* Zn3Cu (I4/mmm): DFT-PBEsol volume 12.9 Å³ per atom
* Ir5PTi (P4/mmm, #123): hybrid DFT (HSE06) volume 14.1 Å³ per atom